Crystal & Symmetry & Case & Functional & Remark & Result \\
\hline
wurtzite GaN & P63mc & interstitial Ta, net spin 1 μB at charge +4 and 0 μB at charge +3, in a metastable form at charge +3 & DFT-HSE06 & the same atoms are lower as another defect; such barriers missed their lab check, and real ones can be far lower & classical capture barrier from the configuration-coordinate curves (electron capture at charge +4) 0.72 eV; Marcus capture barrier (electron capture at charge +4) 0.07 eV; classical capture barrier from the configuration-coordinate curves (hole capture at charge +3) 0.02 eV; Marcus capture barrier (hole capture at charge +3) 0.00 eV \\
bixbyite In$_{2}$O$_{3}$ & Ia$\bar{3}$ & (Vac$_{\mathrm{In}}$–N$_{\mathrm{O}}$) defect complex, indium site having 6 oxygen neighbours, mean distance 2.19 Å, excess of spin-up over spin-down worth 0 μB at charge +2 and 1 μB at charge +1 & DD-r2SCAN & it has rearranged away from the named sites; one charge is never the lowest (negative U); the host also self-traps holes; such barriers missed their lab check, and real ones can be far lower & classical capture barrier from the configuration-coordinate curves (hole capture at charge +1) 0.24 eV \\
wurtzite AlN & P63mc & Ga on Al's site next to a vacancy of Al, net spin 1 μB at charge -2 and 0 μB at charge -3, in a metastable form at charge -2 & DD-r2SCAN & such barriers missed their lab check, and real ones can be far lower & classical capture barrier from the configuration-coordinate curves (electron capture at charge -2) 1.70 eV; Marcus capture barrier (electron capture at charge -2) 1.75 eV; Marcus capture barrier (hole capture at charge -3) 2.02 eV \\
β-Si$_{3}$N$_{4}$ & - & (Vac$_{\mathrm{N}}$–O$_{\mathrm{N}}$) defect complex, N sites: CN = 3 to Si, d$_{avg}$ = 1.73 Å, and CN = 3 to Si, d$_{avg}$ = 1.74 Å, M = 0 μB (q = -2), 1 μB (q = -3) & DFT-r2SCAN & such barriers missed their lab check, and real ones can be far lower & classical capture barrier from the configuration-coordinate curves (electron capture at charge -2) 0.04 eV; Marcus capture barrier (electron capture at charge -2) 0.04 eV \\
rutile SnO$_{2}$ & P4$_{2}$/mnm & point defect Mn$_{\mathrm{Sn}}$, spin magnetic moments of 3 and 4 μB in charge states 0 and -1, respectively & HISS & the carrier changes its orbital on the way; from an extrapolated curve; such barriers missed their lab check, and real ones can be far lower & classical capture barrier from the configuration-coordinate curves (electron capture at charge 0) 0.01 eV \\
anatase TiO$_{2}$ & - & point defect Zn$_{\mathrm{Ti}}$, spin magnetic moments of 1 and 0 μB in charge states -1 and -2, respectively & HISS & one charge is never the lowest (negative U); the host also self-traps holes; such barriers missed their lab check, and real ones can be far lower & classical capture barrier from the configuration-coordinate curves (hole capture at charge -2) 0.00 eV; Marcus capture barrier (hole capture at charge -2) 0.00 eV \\
monoclinic HfO$_{2}$ & P2$_{1}$/c & (Vac$_{\mathrm{O}}$–Al$_{\mathrm{Hf}}$) defect complex, oxygen site having 3 hafnium neighbours, mean distance 2.08 Å, excess of spin-up over spin-down worth 0 μB at charge +1 and 1 μB at charge 0 & DFT-HSE06 & the host also self-traps holes; such barriers missed their lab check, and real ones can be far lower & classical capture barrier from the configuration-coordinate curves (hole capture at charge 0) 2.36 eV; Marcus capture barrier (hole capture at charge 0) 2.10 eV \\
HfZrO4 & Pc & S on O's site, on the O site with 2 Hf + 1 Zr neighbours at a mean 2.11 Å, net spin 1 μB at charge +3 and 0 μB at charge +2, in a metastable form at charge +2 & HISS & one charge is never the lowest (negative U); the carrier changes its orbital on the way; the host also self-traps holes; from an extrapolated curve; such barriers missed their lab check, and real ones can be far lower & classical capture barrier from the configuration-coordinate curves (hole capture at charge +2) 0.00 eV \\
α-quartz SiO2 & P3221 & Ge on Si's site next to interstitial Na, net spin 0 μB at charge +1 and 1 μB at charge 0, in a metastable form at charge +1 & DFT-HSE06 & one charge is never the lowest (negative U); one vibration describes it poorly; from an extrapolated curve; such barriers missed their lab check, and real ones can be far lower & classical capture barrier from the configuration-coordinate curves (electron capture at charge +1) 0.03 eV; Marcus capture barrier (electron capture at charge +1) 0.03 eV; Marcus capture barrier (hole capture at charge 0) 0.88 eV \\
beta-Ga$_{2}$O$_{3}$ & C2/m & point defect As$_{\mathrm{Ga}}$, gallium site having 4 oxygen neighbours, mean distance 1.84 Å, excess of spin-up over spin-down worth 0 μB at charge +2 and 1 μB at charge +1 & HISS & one charge is never the lowest (negative U); the host also self-traps holes; such barriers missed their lab check, and real ones can be far lower & classical capture barrier from the configuration-coordinate curves (hole capture at charge +1) 0.68 eV \\
diamond-cubic Ge & Fd-3m & B on Ge's site next to a vacancy of Ge, net spin 1 μB at charge -2 and 0 μB at charge -3 & HISS & the pair isn't bound at some charges; from an extrapolated curve; such barriers missed their lab check, and real ones can be far lower & classical capture barrier from the configuration-coordinate curves (hole capture at charge -3) 2.23 eV \\
4H-SiC & P6$_{3}$mc & (C$_{\mathrm{i}}$–Sc$_{\mathrm{Si}}$) defect complex, at a cubic (k) Si lattice site, total spin moment 0 μB in the +1 charge state and 1 μB in the 0 charge state & DFT-r2SCAN & from an extrapolated curve; such barriers missed their lab check, and real ones can be far lower & classical capture barrier from the configuration-coordinate curves (electron capture at charge +1) 0.30 eV \\